nickel palladium telluride NiPd₂Te₄ (C2/m, #12) by r²SCAN -> absolute value of eQV_zz/h at the palladium nucleus 21.6 MHz, highest NQR transition frequency for Pd 6.14 MHz
C8H24Cu5N34 (P-1) by HSE06 -> calculated band-gap energy 2.6 eV
palladium indium antimonide PdInSb (F-43m, #216) by r²SCAN -> absorption cross section per particle volume (C_abs/V) for a small sphere immersed in water, 400 to 700 nm 12 μm²/μm³, absorption cross section per particle volume (C_abs/V) for a small sphere immersed in water, 700 to 1350 nm 7.2 μm²/μm³
C₉H₁₅N₉OZn (Cc, #9) by r2SCAN+rVV10 -> dE_g/dP -32.2 meV/GPa, calculated volumetric deformation potential of the energy gap 0.65 eV, calculated logarithmic volume derivative of the minimum direct bandgap 0.68 eV, incompressibility K 20.3 GPa
neptunium americium oxide NpAm₂O₆ (P-3m1, #164) by r²SCAN -> density of states at the Fermi energy including spin-orbit interaction 0.76 per eV per atom
lead lutetium sulfide PbLu₂S₄ (Pnma, #62) by r²SCAN -> minimum Lu–S interatomic distance 2.65 Å, minimum Pb–S interatomic distance 2.99 Å
lanthanum rhodium gold arsenide La₂Rh₃AuAs₄ (P-4m2, #115) by r²SCAN -> ε″ (interband, 3 eV) 12, ε″ (interband, 5 eV) 8.5
cesium lanthanum plutonium oxide Cs₂LaPuO₆ (Fm-3m, #225) by r²SCAN -> cell volume per atom 18 Å^3/atom
intermetallic Ti₅PdPt₄ (P4/mmm, #123) by r²SCAN -> minimum Ti–Pt interatomic distance 2.77 Å, minimum Ti–Pd interatomic distance 2.79 Å
intermetallic FeCo₄Ir₁₅ (P4/mmm, #123) by r²SCAN -> minimum Co–Ir interatomic distance 2.67 Å, minimum Fe–Ir interatomic distance 2.68 Å
manganese iron nitride Mn₃FeN (Pm-3m, #221) by r²SCAN -> mean atoms-in-molecules (AIM) charge on Mn 0.63 e, mean atoms-in-molecules (AIM) charge on Fe -0.24 e, mean atoms-in-molecules (AIM) charge on N -1.64 e
calcium nickel manganese oxide Ca₂NiMnO₆ (P312, #149) by r2SCAN+U -> nickel 3d occupation number per atom 8.0, occupied Ni 3d band centre relative to the VBM -3.72 eV, manganese 3d occupation number per atom 4.8, occupied Mn 3d band centre relative to the VBM -3.53 eV, oxygen 2p occupation number per atom 5.0, occupied O 2p band centre relative to the VBM -2.25 eV